compound; space group; case; functional; remark; result; measured
BiIO4; Pca2_1, No. 29; O-site P (site 2 of 4), 1 in 16; HSE06+D3(BJ); doubtful; theoretical largest energy gap near the Fermi level 0.981 eV; undoped BiIO4 (Pca21): optical gap 3.27 eV (indirect, hydrothermal photocatalyst powder, UV-vis diffuse reflectance Tauc)
Ta6VC7; R-3m; W substituting for Ta (site 1 of 3), 16.7% W; rVV10; -; DOS near EF (about ±0.4 eV) 0.383 states/eV per atom; -